DFT results

Hafnium at the zirconium position (next to 4 Co and 3 Ni) in Zr-Co-Ni compound Zr4CoNi3 (space group Pmm2, #25) (1 out of 16) was studied in r2SCAN meta-GGA, where its lattice parameter a equals 3.244 Å, its unit-cell edge length b equals 4.056 Å, its unit-cell edge length c equals 9.942 Å, its average distance from the impurity site to the 7 nearest atoms equals 2.690 Å and its lattice volume change on a per-atom basis equals -0.210 %. Within HSE06 hybrid DFT, strontium oxide (SrO3) (space group Aea2, #41) is found to have a lattice parameter a of 6.045 Å, a unit-cell edge length b of 6.408 Å, a unit-cell edge length c of 5.959 Å, a density ρ of 3.902 g cm⁻³, a mean nearest-neighbor separation of 1.701 Å and a shortest interatomic contact of 1.425 Å. Gallium at the silicon position in BaMgO8Si2Sr2 (space group P-3m1, #164) (1 out of 6) was studied in r2SCAN meta-GGA, where its lattice parameter a equals 5.520 Å, its unit-cell edge length c equals 7.064 Å, its average distance from the impurity site to the 4 nearest atoms equals 1.813 Å and its lattice volume change on a per-atom basis equals 1.569 %. Within r2SCAN meta-GGA, sulfur at the phosphorus position (next to 4 Nb and 2 Ta) in tantalum niobium phosphide (TaNbP2) (space group Pc, #7) (6.25% S doping) is found to have a lattice parameter a of 4.708 Å, a unit-cell edge length b of 9.417 Å, a unit-cell edge length c of 6.176 Å, an average distance from the impurity site to the 6 nearest atoms of 2.539 Å and a lattice volume change on a per-atom basis of -0.218 %.